1. KLi2SbS4 (space group I-42m): AK13 hole eff. mass (directional harmonic avg.) 3.361 mₑ
2. W4S3Se5 (space group P3m1), (0001) biaxial strain, ε = +2.4%: rVV10 (remark: without LO-TO splitting) highest phonon wavenumber at q = 0 (without LO–TO splitting) 383 cm-1
3. ZrTi2SSe5 (space group Cm): HSE06 (remark: doubtful) computed energy band gap 0.4 eV
4. BaCdMgTe3 (space group Cmcm): GGA-PBEsol shear sound speed (polycrystalline) 1.551 km/s, Debye temperature derived from elastic moduli 164.2 K